Simulation summary

At the PBEsol level, tin substituting for gallium (SnGa) in alpha-GaN (net charge +1 e) shows a smallest eigenvalue of the on-site force-constant matrix of Sn of 23.3 eV/Å², an on-site IFC of Sn (intermediate axis) of 25.0 eV/Å² and a maximum principal value of the onsite force-constant tensor Φ_ii of the tin atom of 25.0 eV/Å². According to r²SCAN, tin substituting for phosphorus (SnP) in zinc-blende BP (net charge -1 e) has a Sn self-force constant (same in all directions) of 21.0 eV/Å². At the r²SCAN level, tin substituting for phosphorus (SnP) in zinc-blende AlP (F-43m, cubic) (net charge -1 e) shows a Sn self-force constant (same in all directions) of 12.5 eV/Å². According to PBEsol, Sn on Ge's site in rutile GeO2 (P42/mnm) (neutral) has a smallest eigenvalue of the on-site force-constant matrix of Sn of 22.9 eV/Å², an on-site IFC of Sn (intermediate axis) of 28.5 eV/Å² and a maximum principal value of the onsite force-constant tensor Φ_ii of the tin atom of 41.9 eV/Å².